Simulation summary

crystal  space group  theory  result
B1 magnesium monosulfide  -  AMSET (on r2SCAN's bands)  electron mobility in the photodiode 87.3 cm² V⁻¹ s⁻¹; μ_h (photodiode) 14.0 cm² V⁻¹ s⁻¹
AgCd2AlTe4  I-4  r2SCAN+rVV10  formation energy -0.45 eV per atom